crystal & method & remark & result \\
\hline
ion-pair production in the gas phase (e + Ni(O)H → NiH⁺ + O⁻ + e) & ωB97M-V//ωB97X-D3(BJ) & not checked against measurements; a ground state's spin is unsure & thermochemical threshold energy at 0 K 9.96 eV \\
atomic H adsorbate on the Si termination of IrSi(011) (b < a < c) & rev-vdW-DF2 & - & shortest bond from adsorbate H to surface Ir 1.60 Å \\